DFT results

| Formula | Symmetry | Case | lab value | Method | Result |
|---|---|---|---|---|---|
| Cs3Rb3Bi2 | P3m1 | -1.6% (0001) biaxial strain | - | HSE06 | calculated lowest direct bandgap 0.498 eV; ΔE vs. the undeformed cell 1.661 meV atom⁻¹; mean in-plane stress σ∥ (positive = tensile) -0.388 GPa |
| wurtz-kesterite Cu2ZnSiS4 | - | -4.5% biaxial strain in (001), no Poisson relaxation | unstrained Cu2ZnSiS4 (wurtz-stannite, Pmn21): smallest direct gap = 3.48 eV (single crystal, E parallel to c, extrapolated to 0 K, piezoreflectance) | evGW0@PBEsol | calculated lowest direct bandgap 2.955 eV |